Simulation summary

Task: estimate the DFT-r2SCAN result for copper in Fm-3m, no. 225 (under uniaxial tension along [210], all other stress components relaxed).
Answer: d(Cu–Cu) (most elongated Cu–Cu bond, tensile strain ε = 0%) 2.527 Å, d(Cu–Cu) (most elongated Cu–Cu bond, tensile strain ε = 1%) 2.545 Å, d(Cu–Cu) (most elongated Cu–Cu bond, tensile strain ε = 2.5%) 2.575 Å, d(Cu–Cu) (most elongated Cu–Cu bond, tensile strain ε = 5%) 2.634 Å, d(Cu–Cu) (most elongated Cu–Cu bond, tensile strain ε = 6.2%) 2.667 Å and d(Cu–Cu) (most elongated Cu–Cu bond, tensile strain ε = 7.5%) 2.703 Å